DFT results

1. GaTi2Nb3O13 (space group P2/m, #10): DFT-r2SCAN energy of formation -2.89 eV/atom
2. RbZr6Cl7 (space group P3, #143): r2SCAN+rVV10 shear modulus 11 GPa, Young's modulus 29 GPa
3. AgZn2BSe4 (space group I-42m, #121): DFT-r2SCAN volume 20.9 Å³/atom
4. SrCdGeS4(110) surface (space group Ama2, #40), against: water: r2SCAN+rVV10 semilocal ionisation energy 6.48 eV, semilocal electron affinity 3.84 eV
5. K3NaSn4O6 (space group R3): r2SCAN+rVV10 net moment 0.00 μB/atom
6. Pd6Zn2Si (space group P-62m), neutral Zn vacancy, Zn-rich: DFT-r2SCAN defect formation energy 2.11 eV
7. CaHgC4 (space group P6/mmm, #191): r2SCAN+rVV10 density 5.65 g/cm³, energy above competing phases 14 meV/atom, cohesive energy 5.82 eV/atom, states at Fermi level 0.20 per eV per atom
8. K4Pd3S2 (space group P-3m1, #164): DFT-r2SCAN net moment 0.00 μB/atom
9. Sc2O2Te (space group C2/c, #15): r2SCAN+rVV10 energy of formation -3.09 eV/atom
10. L12 Ni3Pt, double counting: fixed, kelvin: 600: r2SCAN+DMFT at 600 K with a fixed double counting magnetic ions' share of the states at the poorer edge of the gap by DMFT, taken as 0 if there is no gap or a wide band sets it 0.00 %
11. Mg2CdTeSe2 (space group Imm2): DFT-r2SCAN density 4.23 g/cm³, energy above competing phases 53 meV/atom, cohesive energy 3.09 eV/atom
12. Zr6CO2 (space group P-31m, #162): DFT-r2SCAN bulk modulus 166 GPa